Computed values

When the reaction Mo((CH3)3CNH)(NH3)* → Mo((CH3)3CNH)(NH2)* + H* on Mo/N-terminated β-Mo2N(001) is calculated with optB88-vdW//rev-vdW-DF2 (remark: this method puts whole depositions too far uphill; the program warned about an electronic state), the energy of reaction with all species adsorbed separately is -1.12 eV.
We ran transition-state theory on r²SCAN on r²SCAN+rVV10 geometries on one Ar atom in Al2SiO5 (amorphous) (remark: not checked against measurements; a learned potential made the glass; uncertain by an order of magnitude or more; a real film may be far more permeable) and found that its 5-cell median of log₁₀ permeability at 25 °C in the dilute limit, with permeability in mol·m/(m²·s·Pa) is -68.6, its 5-cell median of log₁₀ permeability at 200 °C in the dilute limit, with permeability in mol·m/(m²·s·Pa) is -48.6, its 5-cell median of log₁₀ permeability at 400 °C in the dilute limit, with permeability in mol·m/(m²·s·Pa) is -38.4 and its 5-cell median of log₁₀ permeability at 900 °C in the dilute limit, with permeability in mol·m/(m²·s·Pa) is -28.1.
We ran r²SCAN+rVV10 on Sn(NMe2)4 adsorbed on Ru(0001), with a full layer of H in fcc hollows (coverage 0.99 per nm², intact) (remark: at best metastable, as a reacted form is lower in r2SCAN+rVV10) and found that its shortest non-bonded adsorbate H to surface Ru distance is 3.02 Å and its largest-magnitude change in Sn-N bond length on adsorption (signed) is 0.027 Å.
When the substitutional In-Pd pair (both on Cu sites) in copper (space group Fm-3m) (108-site supercell, 4.41 Å apart, on lattice sites 4.37 Å apart, sharing 2 host neighbours) is calculated with PBEsol on rescaled r²SCAN geometries (remark: the same calculation in r2SCAN missed its lab check on indium's pairs in Cu and Ag), the E_bind (> 0 attractive, < 0 repulsive) is 0.011 eV.
We ran scalar-relativistic Hartree-Fock on a pair of neutral C and Cl atoms in vacuum (lowest electronic state found, relative to the separate atoms) (remark: not checked against measurements) and found that its E_int at R = 0.1 Å is 7743.8 eV, its E_int at R = 0.125 Å is 5451.5 eV, its E_int at R = 0.15 Å is 4044.2 eV, its E_int at R = 0.2 Å is 2455.4 eV, its E_int at R = 0.25 Å is 1591.6 eV and its E_int at R = 0.3 Å is 1067.7 eV.
When interstitial He at the antiphase boundary on (110) in InAs (space group F-43m) (after sliding sideways from the ideal structure, charge 0) is calculated with HSE06 on r²SCAN geometries (remark: not checked against measurements), the minimum segregation energy over the fault sites (E_seg < 0 when bound) is -0.011 eV and the segregation energy at the lowest-energy site near the fault (negative = bound) is -0.037 eV.
We ran HSE06 on a lanthanum dopant on a gallium site in indium gallium zinc oxide (space group R3m) and found that its emission linewidth at 300 K for electron capture by the +1 charge state is 0.72 eV.
When the reaction O-H* + MoCl5 → O-MoCl4* + HCl at a full inhibitor layer of phenol (bound by phenol + OH* → C6H5O* + H2O; 3.6 per nm²), less one molecule per cell, on amorphous Al2O3 with 7.2 OH/nm² (1.11 nm² cell, gas at 10 Pa) is calculated with transition-state theory on r²SCAN+rVV10 (remark: not checked against measurements; one patch of a glass that a learned potential made; the slab has a lower form; with estimated vibrations), the log10 of the net rate per site in s⁻¹ at 250 °C, for this reaction in the absence of competing ones is 2.0, the log10 of the net rate per site in s⁻¹ at 400 °C, for this reaction in the absence of competing ones is 1.4 and the log10 of the net rate per site in s⁻¹ at 550 °C, for this reaction in the absence of competing ones is 1.1.
We ran LAK + Boltzmann transport with a constant relaxation time on La5Cu4P4O4Cl2 (space group I4/mmm) (r2SCAN structure) (remark: the same calculation in r2SCAN missed its lab check on Hall coefficients for a constant mean free path; a component's sign depends on the scattering that is assumed; may not be converged; so anisotropic that a polycrystal's value can lie far from the mean; numerically unsure, as it hardly conducts in one direction) and found that its ordinary low-field Hall coefficient RH for B ∥ a at 295 K (negative for electrons) is 149 ×10⁻¹⁰ m³/C, its normal Hall coefficient at 295 K in a weak magnetic field parallel to c (negative for n-type conduction) is -1.27 ×10⁻¹⁰ m³/C and its orientationally averaged weak-field ordinary Hall coefficient at 295 K is 99.1 ×10⁻¹⁰ m³/C.
When a chromium dopant on a gallium site in beta-gallium oxide (in its lowest form at each charge) is calculated with r2SCAN (remark: the supercell may bias an open shell's anisotropy; not checked against measurements), the minimum principal component of the elastic dipole tensor, charge state +2, Fermi level at the valence band maximum (positive for expansion) is 0.0 eV, the middle eigenvalue of the elastic dipole tensor, charge state +2, EF at the valence band maximum (positive for lattice expansion) is 1.1 eV and the largest principal elastic dipole component, q = +2, Fermi level referenced to and set at the VBM (positive sign for lattice dilation) is 2.2 eV.
We ran r2SCAN on cleavage along a (110) plane doped with Ge at Si sites in silicon (space group Fd-3m) (1.19 Ge per nm² or 1 per 4 primitive cells of the plane, neutral cell, cut between atomic planes 1.92 Å apart) and found that its normal traction Tn at rigid opening δ = 2.2 Å is 3.73 GPa.
We ran r²SCAN ΔSCF on r²SCAN+rVV10 geometries on a Mo atom (in ClMoO2; bonded to 2 O and Cl, and to Si of the surface) of the adsorbed product of the step Si-H* + MoO2Cl2 → Si-MoO2Cl* + HCl on hydrogen-terminated 4H-SiC(0001) with a single Si–H bond on every outermost Si atom (coverage 1.02 per nm²) (remark: not checked against measurements; the product may have lower forms; less sure, as electrons probably drifted into a level that the hole pulls down; less sure for a transition metal in a compound) and found that its chemical shift of the molybdenum 3d5/2 binding energy relative to Mo with 2 O and 2 Cl neighbours in MoO2Cl2 vapour is -3.02 eV and its final-state contribution to the Mo 3d5/2 core-level shift relative to Mo bonded to 2 O and 2 Cl in gas-phase MoO2Cl2 is -2.06 eV.
When the gas-phase dissociation SeH(SiMe3)⁻ (in loosely held pieces) → SeH⁻ + SiMe3 is calculated with ωB97M-V//ωB97X-D3(BJ) (remark: not checked against measurements; the ion is at best metastable), the fragmentation energy at 0 K is 0.89 eV.
When gaseous C6F12O (name: perfluoro(2-methyl-3-pentanone)) is calculated with B2GP-PLYP-D3(BJ)//ωB97X-D3(BJ) (remark: not checked against measurements), the EA (vertical) is 0.92 eV and the E(neutral) − E(anion) at the anion's equilibrium geometry is 2.30 eV.
When the decomposition of AlH(CH3)2F* to Al(CH3)2F* + H* over aluminum-terminated RuAl(100) with preadsorbed fluorine (13.0 atoms/nm²) (1.07 nm² cell) is calculated with rev-vdW-DF2 (remark: this method puts whole depositions too far uphill; the surface itself rearranges; the layer rearranges into a higher form than its reference, and a lower one may exist; an adsorbed state may be short-lived), the energy of reaction with all species adsorbed separately is 0.32 eV.
When an F atom (bonded to Ir of the surface; F-surface Ir 2.00 Å; one of 2 alike) of reacted NF3 (split into NO (with O from the slab, with no bond to the surface) and 3 × F (on Ir)) on Ir(111), with a quarter layer of O in fcc hollows (2×2) (coverage 0.98 per nm²) is calculated with r²SCAN on r²SCAN+rVV10 geometries (remark: other products may be lower), the net Bader charge of the fluorine atom in the ground state is -0.57 e, the Bader charge on F in the core-hole state, including the charge of the hole is 0.00 e, the gain in QTAIM electron population of the adsorbate due to the core hole (exaggerates the charge transfer) is 0.58 and the highest minus lowest initial-state F 1s core-level shift (CLS) among like atoms is 0.14 eV.